{"formula": "hexagonal TiB₂", "sg": "P6/mmm", "case": "Re impurity, Δμ_i ≤ 0 and vacancy E_f ≥ 0 as the only bounds on the rich limits, no limits from other compounds", "xc": "RPBE on r²SCAN geometries", "remark": "the same calculation in r2SCAN missed its lab check; may not be converged with the cell's size; this route is in doubt", "Ti-rich equilibrium activation enthalpy of diffusion via V_Ti, with its most stable site as the zero of energy [eV]": 10.88, "equilibrium activation energy for diffusion by the Ti vacancy mechanism, relative to its most stable site (B-rich limit) [eV]": 7.78}